First-principles data

adsorbate-free W (110) facet, surface W atom (bonded to 10 W, and to 2 C and Mo of the adsorbate; level with the adsorbate-free surface's top heavy atom) beside the adsorbed product of the step Mo(CO)6 → Mo(CO)5* + CO*, adsorbate coverage of 0.88 per nm² / PBEsol ΔSCF on r²SCAN+rVV10 geometries (remark: its lab check passed, but had no case like this; the product may have lower forms) / W 4f7/2 core-electron binding energy (CEBE) from EF on a scale anchored to one measured line 31.04 eV / W 4f7/2 binding energy shift relative to the substrate peak -0.35 eV